According to HISS, a neutral Ta vacancy (site 3 of 3) in Ta3Mo in P-1, triclinic (32-atom supercell) has a D(E) averaged from about 0.4 eV below to about 0.4 eV above EF of 0.759 states/eV per atom.

At the HSE06 level, Cd replacing Cu in RbCuTe3 in C2/c, monoclinic (site fraction 1/6) shows a D(E) averaged from about 0.4 eV below to about 0.4 eV above EF of 0.261 states/eV per atom.

According to PBEsol, a neutral Ta vacancy (next to 2 Mo and 6 W) in Ta6W5Mo in Immm, orthorhombic (24-atom supercell) has a D(E) averaged from about 0.4 eV below to about 0.4 eV above EF of 0.822 states/eV per atom.

According to OFR2, a neutral Rh vacancy (4-fold site) in Mg4Rh7As6 in Im-3m, cubic (34-atom supercell) has a D(E) averaged from about 0.4 eV below to about 0.4 eV above EF of 0.362 states/eV per atom.

According to r²SCAN+SOC, neutral antisite Sb on the P sublattice in In3PSb2 in P-3m1, trigonal (24-atom supercell) has a D(E) averaged from about 0.4 eV below to about 0.4 eV above EF of 0.454 states/eV per atom.

At the r²SCAN+SOC level, Sn replacing Ta (16-fold site) in Ta3Nb3Co7 in R3m, rhombohedral (site fraction 1/12) shows a D(E) averaged from about 0.4 eV below to about 0.4 eV above EF of 1.089 states/eV per atom.

At the LDA level, a neutral Zn interstitial in Ba2MgAg3Zn4 in P-4m2, tetragonal (30-atom supercell) shows a D(E) averaged from about 0.4 eV below to about 0.4 eV above EF of 0.529 states/eV per atom.

At the LDA level, Pt replacing Ag in Ca2AgSi3 in Fmmm, orthorhombic (site fraction 1/4) shows a D(E) averaged from about 0.4 eV below to about 0.4 eV above EF of 0.271 states/eV per atom.

According to TPSS, a neutral Ge vacancy in Rh2CuGe in Fm-3m, cubic (32-atom supercell) has a D(E) averaged from about 0.4 eV below to about 0.4 eV above EF of 0.798 states/eV per atom.

At the r²SCAN level, substitutional vanadium in fcc Ni (site fraction 1/27) (remark: doubtful) shows a D(E) averaged from about 0.4 eV below to about 0.4 eV above EF of 1.130 states/eV per atom and a net spin magnetic moment per cell of 16.63 Bohr magnetons.

At the HSE06 level, neutral antisite W on the Te sublattice (site 3 of 4) in Nb2WSe2Te4 in P3m1, trigonal (36-atom supercell) shows a D(E) averaged from about 0.4 eV below to about 0.4 eV above EF of 0.350 states/eV per atom.

At the HSE12s level, As replacing S (site 4 of 5) in Mo2Re2S5Te3 in Pm, monoclinic (site fraction 1/10) shows a D(E) averaged from about 0.4 eV below to about 0.4 eV above EF of 0.306 states/eV per atom.

At the GFN1-xTB (tight binding) level, a neutral S vacancy (next to 3 W) in NbW3S4Se4 in P-6m2 (36-atom cell) (remark: doubtful: it relaxed to a cell whose proportions differ from the given one's by over 8%) shows a D(E) averaged from about 0.4 eV below to about 0.4 eV above EF of 0.403 states/eV per atom.

At the PBEsol level, Ni substituting for Fe in FeCoPt2 in Cmmm (1 in 8) shows a D(E) averaged from about 0.4 eV below to about 0.4 eV above EF of 0.989 states/eV per atom, a degree of spin polarisation around EF of -49.33 %, a net spin magnetic moment per cell of 42.64 Bohr magnetons and a largest atomic spin magnetic moment of 3.045 Bohr magnetons.

At the rVV10 level, NbV5Mo2 in I4/mmm, tetragonal shows a D(E) averaged from about 0.4 eV below to about 0.4 eV above EF of 1.339 states/eV per atom.

At the r²SCAN level, a neutral interstitial O atom in SrAg5 in F-43m, cubic (24-atom supercell) shows a D(E) averaged from about 0.4 eV below to about 0.4 eV above EF of 0.330 states/eV per atom.

At the r²SCAN level, La substituting for Ca in CaYNi2As2 in P-3m1 (1 in 4) shows a D(E) averaged from about 0.4 eV below to about 0.4 eV above EF of 0.466 states/eV per atom.

At the LAK level, Co replacing Ir in Y3Ir2Pd in Cmmm, orthorhombic (25% Co substitution) shows a D(E) averaged from about 0.4 eV below to about 0.4 eV above EF of 0.432 states/eV per atom, a degree of spin polarisation around EF of 3.80 %, a net spin magnetic moment per cell of 1.478 Bohr magnetons and a largest atomic spin magnetic moment of 1.728 Bohr magnetons.

According to OFR2, Ga substituting for Ge in ScRu2Ge2 in I4/mmm (10% Ga) has a D(E) averaged from about 0.4 eV below to about 0.4 eV above EF of 0.566 states/eV per atom.

At the HSE06 level, Sn replacing Ni in CrB-type NiB (site fraction 1/12) shows a D(E) averaged from about 0.4 eV below to about 0.4 eV above EF of 0.249 states/eV per atom.

At the r²SCAN+rVV10 level, Ni replacing Ru (8-fold site) in NbRu2RhAl2 in P4mm, tetragonal (site fraction 1/8) shows a D(E) averaged from about 0.4 eV below to about 0.4 eV above EF of 0.443 states/eV per atom.

According to HSE06, neutral antisite Co on the Au sublattice (8-fold site) in CoPdAu2In in P3m1, trigonal (30-atom supercell) has a D(E) averaged from about 0.4 eV below to about 0.4 eV above EF of 0.371 states/eV per atom, a degree of spin polarisation around EF of -0.64 %, a net spin magnetic moment per cell of 2.194 Bohr magnetons and a largest atomic spin magnetic moment of 2.172 Bohr magnetons.

At the HSE06 level, a neutral Al vacancy (site 2 of 3) in Y2MnPt3Al4 in P-4m2 (30-atom cell) shows a D(E) averaged from about 0.4 eV below to about 0.4 eV above EF of 0.458 states/eV per atom, a degree of spin polarisation around EF of -1.76 %, a net spin magnetic moment per cell of 11.01 Bohr magnetons and a largest atomic spin magnetic moment of 4.173 Bohr magnetons.

At the PBEsol level, MgCd8 in I4/mmm shows a D(E) averaged from about 0.4 eV below to about 0.4 eV above EF of 0.352 states/eV per atom.